According to LAK on r2SCAN geometries, an O atom (bonded to 2 In and 1 Ga at 1.85 to 2.14 Å) in low-density amorphous InGaZnO<sub>4</sub> (4.75 g/cm³) (pristine, quenched model 1) (remark: such values missed their lab check; a learned potential made the glass) has a quadrupole coupling C_Q of ¹⁷O of -4.38 MHz.